First-principles data

clean Ru(0001) surface, reaction [C5H9O2]* + Hf(NMe2)4 → NMe2* + [C5H9O2]Hf(NMe2)3* (Hf(NMe2)4 = tetrakis(dimethylamido)hafnium) at a full inhibitor layer of pivalic acid (bound by tBuCOOH → C5H9O2* + ½ H2; 3.8 per nm²), 1.57 nm² supercell by r²SCAN+rVV10 → q_Bader of the reacting Ru atom at the transition state 0.07 e, q_Bader of the reacting O atom at the transition state -1.31 e, q_Bader of the reacting Hf atom at the transition state 2.51 e, q_Bader of the reacting N atom at the transition state -1.12 e